HgCd2Te3 (Cmc21), Hg on Cd's site, in the growth that favours it most / r2SCAN+rVV10 with HSE06 band edges / E_form (E_F at midgap) 0.01 eV
MgMoTeO₆ (No. 18), Mo vacancy / r2SCAN+rVV10 with HSE06 band edges / E(2-/6-) - E_VBM 2.66 eV / E_CBM - E(2-/6-) 1.53 eV
Nb₂Se₃ (101̄) (No. 11), outermost layer Se, subsurface Se and Se / r2SCAN meta-GGA / E_vac − E_F 4.80 eV
BiRhS (No. 198), F substitutional on S, in the growth that favours it most / r2SCAN with HSE06 band edges (remark: further charges may be stable) / E_form (E_F at midgap) 1.26 eV
CuNb3O8 (P21/c), Nb vacancy, site 4e at 0.25 0.75 0.42 / r2SCAN with HSE06 band edges (remark: further charges may be stable) / E(3-/4-) - E_VBM 0.32 eV / E_CBM - E(3-/4-) 1.46 eV / E(4-/5-) - E_VBM 1.09 eV / E_CBM - E(4-/5-) 0.68 eV
Cu₃AsS₄ (100) (No. 215), outermost layer half a plane of Cu, subsurface 2 S / r2SCAN meta-GGA / E_vac − E_F 4.93 eV
Ba₄Cu₂O₇ (100) (No. 14), outermost layer Ba₂O₂, subsurface Cu₂O₃, from the bulk band edges / HSE06 hybrid DFT / VBM depth below vacuum 3.71 eV
TcSbO2F8 (P21/c), (010) surface, ending in O (out of SbOF2) over F, Tc, half a plane of O2F2, 2 F, 2 F, SbF2 (out of SbOF2) and SbOF2 / r2SCAN+rVV10 / surface formation energy 0.22 J/m^2
Y₂FeCoSi₂ (001) (No. 115), outermost layer Y, subsurface Si / r2SCAN meta-GGA / E_vac − E_F 2.51 eV
thortveitite (Sc2Si2O7) (C2/m), interstitial Si / HSE06 hybrid DFT (remark: further charges may be stable) / E(4+/2+) - E_VBM 3.22 eV / E_CBM - E(4+/2+) 3.17 eV / E(2+/+) - E_VBM 4.26 eV / E_CBM - E(2+/+) 2.13 eV / E(+/0) - E_VBM 4.47 eV / E_CBM - E(+/0) 1.92 eV
ordered Cd₀.₅Zn₀.₅Te (313̄) (No. 8), outermost layer CdZnTe₂, subsurface CdZnTe₂, from the bulk band edges / HSE06 hybrid DFT / VBM depth below vacuum 5.61 eV
CaSb₁₀O₁₀S₆ (No. 15), self-trapped hole polaron / r2SCAN meta-GGA (remark: The perfect crystal gains by a distortion that a defect or a carrier set off in another calculation, so it is probably unstable at 0 K, and these numbers are for the undistorted form) / energy gain upon self-trapping 0.12 eV / level energy relative to the VBM (E − E_VBM) 0.82 eV / energy cost of the lattice distortion 0.70 eV / activation energy for hopping 0.12 eV
Ba₃Nb₂O₂(PO₄)₄ (001) (No. 2), outermost layer O, subsurface BaO / r2SCAN meta-GGA / surface formation energy 0.42 J/m^2
Cd₀.₇₅Sn₀.₂₅Se (No. 186), disordered solid solution / r2SCAN+rVV10 (remark: The cell didn't keep the structure that is given, since its atoms moved up to 1.1 Å from their sites, so its values are those of a distorted form) / alloy mixing energy E_mix 24.7 meV/atom / regular-solution interaction parameter 0.264 eV per shared site / volumetric mass density 5.56 g/cm3 / volume expansion relative to Vegard's rule -3.0 %
C₁₆H₁₅CdClN₂O₂S (101̄) (No. 2), outermost layer H, subsurface H (out of CH₂), S, C, half a plane of C, H, CH (out of CH₂), CH and C, from the bulk band edges / HSE06 hybrid DFT / VBM depth below vacuum 6.01 eV
C₂H₇GdO₈S (010) (No. 2), outermost layer H (out of HO), subsurface C (out of CH₂O), H₂O (out of CH₂O), H, C, O (out of HO) and H, from the bulk band edges / HSE06 hybrid DFT / electron affinity χ 1.14 eV